First-principles data

formula; system; functional; remark; result
H interstitial near the amorphous HfO₂/amorphous In₂O₃ interface; distance to interface 1 = 3.2 Å, in a-In₂O₃, CN(O) = 1 at q = +1, CN(In) = 1 at q = -1; HSE06; "one site in one model; this method missed its lab check"; A_iso(17O) of the atom with the highest spin population, q = 0 -66.3 MHz
vacant Si site with added H near the interface between amorphous SiO₂ and the amorphous InGaZnO₄ beneath it; 1.8 Å from interface 1 on the amorphous SiO₂ side; HSE06; "one site in one model; the passivant doesn't stay bonded at the defect; its depth differs with its charge; this method missed its lab check"; A_iso(17O) of the atom with the highest spin population, q = +3 -40.7 MHz
O interstitial (O_i) near the interface, o-Hf₀.₅Zr₀.₅O₂(100) on a-SiO₂; depth 0.5 Å in amorphous SiO₂ measured from interface 2, bonds to 1 O and 1 Zr in the 0 charge state and to 1 Hf, 1 Si and 1 Zr in the -2 state; HSE06; "one site in one model; the defect moves or rebonds away from this site; this method missed its lab check"; A_iso(17O) of the atom with the highest spin population, q = -1 -41.7 MHz
interstitial O near the interface of amorphous ZrO2 on amorphous Al2O3; 2.7 Å into the amorphous Al2O3 from interface 1, bonded to 1 Al + 1 O at charge +2, bonded to 2 Al + 1 Zr at charge -2; HSE06; "one site in one model; its depth differs with its charge; this method missed its lab check"; A_iso(17O) of the atom with the highest spin population, q = -1 -56.3 MHz